At the r2SCAN+rVV10 level, a substrate-free ZrO2 film with a thickness of 6 cation layers, cut parallel to the (100) plane of the polar Pca21 crystal (P ∥ c, bare 1×2 slab cell, 2 Lu-for-Zr substitution(s) and 1 O vacancy per 51 Å², dopants mid-film) (remark: not checked against measurements; the doped film is only metastable) shows an effective coordination number averaged over Lu sites of 5.9, an average nearest-neighbor bond length of Lu of 2.176 Å, a mean QTAIM charge of Lu of 2.09 e, a smallest lutetium–lutetium spacing of 3.75 Å, a shortest Lu–vacancy distance d(Lu–V_O) of 2.17 Å and a bond-vector change averaged over bonds far from the dopants of 0.12 Å.
At the HISS level, the V_Si defect in zirconium silicate (ZrSiO4) (I41/amd) (overall spin moment 1 μB when the defect charge is -1, 0 μB when it is -2, metastable arrangement when it is -2) (remark: one charge is never the lowest (negative U); this method missed its lab check) shows an ε(−/2−) − Ev of 4.48 eV and an Ec − ε(−/2−) of 2.93 eV.
At the r2SCAN meta-GGA level, an O atom (bonded to 1 In and 2 Ga; 2.77 Å from the defect) at an O vacancy holding one H (charge -1; as H on metal; the missing O was bonded to 1 In and 2 Ga; nearest metals Ga at 2.0 Å, Ga at 2.2 Å, In at 2.3 Å, In at 2.8 Å and In at 3.5 Å) in amorphous In-Ga mixed oxide with a molar In-to-Ga ratio of 1:1 (remark: such values missed their lab check; a learned potential made the glass; metals trap two of the electrons, and in HSE06 such forms are almost never as stable as charge +1; includes a lasting rearrangement of the glass) shows a ¹⁷O quadrupole coupling C_Q (eQV_zz/h) of -5.21 MHz and an EFG asymmetry parameter η of 0.89.
According to HISS + one-dimensional multiphonon theory with HSE06 coupling, the V_Te defect in sphalerite-type cadmium telluride (spin-polarized, total moment 1 μB at charge state +1 and 0 μB at charge state 0) (remark: one charge is never the lowest (negative U); one vibration describes it poorly; near or past the s-wave limit, so it only shows fast capture; such values missed their lab check badly, and real capture can be far faster) has an electron capture cross-section σn at 300 K via direct multiphonon emission, defect charge q = +1 before capture of 2.8e-13 cm².